Simulation summary

DFT (r2SCAN) predicts that MgAg3Au2 (No. 65) has a bulk modulus of 108 GPa.
DFT (r2SCAN) gives Ca2HfNbN4 (No. 10) a field gradient Vzz (Hf) of 4.17 ×10²¹ V/m², a field gradient's asymmetry (Hf) of 0.70, a quadrupole coupling size (Hf) of 340 MHz, a highest NQR line (Hf) of 69.0 MHz, a field gradient Vzz (Nb) of 2.11 ×10²¹ V/m² and a field gradient's asymmetry (Nb) of 0.85.